Compound	System	Method	TS distance between the In and Ge atoms that become bonded [angstrom]	TS distance between the C and Ge atoms that become bonded [angstrom]	d(In–C) at the TS (bond cleaved) [angstrom]	Lower limit of the transition-state imaginary frequency [cm-1]
clean Ge(111)-2×2 with adatoms	reaction In(CH3)3(g) → In(CH3)2* + CH3* (dissociative adsorption; In(CH3)2 goes to the Ge rest atom and CH3 to the Ge adatom) at an adatom and the nearest rest atom (bare Ge and bare Ge), 1.66 nm² cell	r2SCAN+rVV10	2.76	2.55	2.37	248